r2SCAN meta-GGA gives an O atom (bonded to 3 In; 3.31 Å from the defect) at an O vacancy holding one H (charge +1; as H on metal; the missing O was bonded to 1 In and 2 Ga; nearest metals In at 1.6 Å, Ga at 1.9 Å, Ga at 3.2 Å, In at 3.2 Å and Ga at 3.3 Å) in a-InGaO (In:Ga = 2:1) (remark: not checked against measurements; a learned potential made the glass; includes a lasting rearrangement of the glass; without the cell's charged background, about 0.2 eV higher per unit of positive charge; with the core hole its sign may differ) an initial-state O 1s binding-energy shift (relative to its element's mean in the defect-free film) of -0.21 eV and an initial-state O 1s binding-energy shift (relative to the same atom without the defect) of -0.10 eV. ωB97X-D3(BJ) predicts that the gas-phase reaction HfCl4 + SiH3OSiOSiH3 → Hf(SiCl(OSiH3)2)Cl3 (second reactant: a molecular model of a twofold Si, which is a silylene; surface modeled: silica) (remark: the new group bends back onto the metal, which a surface may not allow) has a Hf-Cl Mayer bond order (broken bond, in the product) of 0.04 and a Hf-Si Mayer bond order (new bond in the product) of 0.81. binary-encounter-Bethe (BEB) theory on G0W0 levels//ωB97X-D3(BJ) gives gaseous MgH(NEt2) (name: (diethylamido)hydridomagnesium) (remark: not checked against measurements) an electron energy at the peak of the ionization cross section of 68 eV. r2SCAN meta-GGA predicts that an In atom (bonded to 5 O at 2.07 to 2.15 Å) in amorphous In-Zn oxide (In:Zn = 5:1) (defect-free, quenched sample 3) (remark: such values missed their lab check, which had only other elements; a learned potential made the glass) has a quadrupole coupling C_Q of ¹¹⁵In of 191 MHz and a field-gradient asymmetry η of 0.24. ωB97X-D3(BJ) predicts that the abstraction Zn(C2H5)2(g) + CH3(g) → Zn(C2H4)(C2H5)(g) + CH4(g) has an activation entropy at 298 K and 1 bar (from separated reactants, doublet path) of -124.4 J/(mol K) and a zero-point contribution to the activation enthalpy (from separated reactants, doublet path) of -3.3 kJ/mol. LDA on PBEsol geometries gives randomly placed Si vacancies in Co2Si (Pnma) (3.1 per 100 lattice sites, or 9% of the Si sites, begun with parallel moments) (remark: any ferromagnetism of this host is weak, and may not be real) a density of states at the Fermi level of 1.2 states/(eV atom). rev-vdW-DF2 predicts that an ordered monolayer of the amine C6H7N (R-NH2 → RNH2*, R = phenyl) on adsorbate-free β-phase Mo2N(001) (grafting density 3.69 molecules/nm², 2 per simulation cell) (remark: this kind of calculation missed its lab check; r2SCAN+rVV10's magnetism here may be an artefact; such changes were mostly too negative; a ring has leant over, and binds through its carbons) has a change in work function on coating of -1.36 eV. HSE06 hybrid DFT gives interstitial H next to interstitial H in cubic Y2O3 (Ia-3) (charge -1, spin 1/2, about C3 symmetry, nucleus: O with 4 Y at 2.26 to 2.35 Å and 1 H at 2.40 Å, 2.4 Å from the atom with the most spin, mean of 3 alike) (remark: this charge is never the stable one) a principal ¹⁷O hyperfine value (smallest in size) of -7.94 MHz, a principal ¹⁷O hyperfine value (middle in size) of -8.08 MHz, a principal ¹⁷O hyperfine value (largest in size) of -47.4 MHz and a core-polarization part of the isotropic ¹⁷O hyperfine coupling of 11.1 MHz. LDA on r2SCAN+rVV10 geometries predicts that a shorted capacitor of polar (Pca21) Hf0.5Zr0.5O2 (001) on Ti-ended TiN(111) and under Nb-ended NbN(111) (8 cation planes thick, ordered alloy, rock-salt TiN and rock-salt NbN strained to fit the film, abrupt single-domain model, polarization counted from cubic fluorite, polarized toward the top interface) (remark: not checked against measurements; an electrode reconstructed; a band edge may be pinned at the Fermi level) has an out-of-plane electric field in the film (negative if it opposes the polarization) of -2.2 MV/cm. r2SCAN+rVV10 predicts that polar orthorhombic (Pca21) Hf0.5Zr0.5O2 with Mg on 6.25% of the cation sites and compensating vacancies on 3.12% of the O sites (clamped to the polar phase's (111) plane at +2% biaxial strain, in its own lowest orientation, one quasi-random Hf15Zr15Mg2O62 cell) has an effective coordination number of Mg of 4.9, a mean bond length of Mg of 2.062 Å, an effective coordination number of Hf of 6.6, a mean bond length of Hf of 2.133 Å, an effective coordination number of Zr of 6.5 and a mean bond length of Zr of 2.151 Å. ωB97M-V//r2SCAN+rVV10 predicts that the etch step *InCl + Cl2(g) → *InCl-Cl + Cl (on 1 P), where Cl is shared with In (Cl2 splitting its Cl-Cl bond; once the site has reacted with 1 Cl2) on clean InP(110) surface (1.47 nm² slab cell) (remark: not checked against measurements; a barrierless path may exist; a higher saddle may lie on the way; a lower path may exist; the saddle covers only a later part of the step; the saddle covers only part of the step) has a reverse barrier of 0.08 eV. r2SCAN+rVV10 predicts that an unsupported (101) nanosheet comprising 5 cationic layers of t-Hf0.5Zr0.5O2 (P42/nmc) (Miller indices referred to a 3.6 × 3.6 × 5.2 Å cell, alternating Hf and Zr planes, 4 HF adsorbed per 45 Å² cell on each surface) (remark: not checked against measurements; it may have no barrier to the lower form; only metastable) has a surface stress along the cell's 7.16 Å edge (positive if tensile) of -2.04 N/m, a surface stress perpendicular to the cell's 7.16 Å edge (positive if tensile) of -0.12 N/m and a magnitude of the shear surface stress along the cell's 7.16 Å edge of 0.14 N/m. HSE06-D3(BJ)//r2SCAN+rVV10 gives the etch step (*Si)SiF3 + F2(g) → *SiF + SiF4(g) (F2 breaking the last Si-Si back bond; once the site has reacted with 2 HF) on Si(110), with one H on each top Si atom (1.25 nm² cell) (remark: its k-points omit Γ, so the gap may be too wide; may include the relief of strain in an etched pit) a theoretical gap of the thin slab with its surface states (after the step, with any gaseous product gone) of 2.53 eV, a highest occupied level of the slab (after the step, with any gaseous product gone, relative to vacuum) of -5.64 eV and a lowest unoccupied level of the slab (after the step, with any gaseous product gone, relative to vacuum) of -3.12 eV. r2SCAN+rVV10 gives a 2-atom Re cluster on bare C54-TiSi2(001) (lowest form found, unreacted with the surface) (remark: this method missed its lab check; rests on an intact structure that is metastable against reacting with the surface; the thin slab distorts; the surface is metastable, as it has a lower form) a binding energy per atom against isolated adatoms (positive if bound) of 0.36 eV, an energy to detach one atom as an isolated adatom of 0.72 eV, an energy per atom relative to the bulk metal of 1.99 eV and a binding energy per atom against free atoms (positive if bound) of 5.97 eV. LAK on r2SCAN geometries gives a Ga atom (bonded to 4 O; 1.90 Å from the defect) at an O vacancy (charge +2; the missing O was bonded to 2 Ga and 1 Zn; nearest metals Ga at 1.9 Å, Ga at 2.1 Å, Zn at 2.5 Å, Ga at 3.4 Å and Ga at 3.5 Å) in a-GaZnO (Ga:Zn = 2:1) (remark: such values missed their lab check; a learned potential made the glass) a quadrupole coupling C_Q of ⁷¹Ga of 17.0 MHz. optB86b-vdW on r2SCAN geometries gives interstitial Ir in hexagonal Ti2AlC (P63/mmc, hexagonal) (remark: not checked against measurements) a solution energy (against bulk Ir) of -0.29 eV.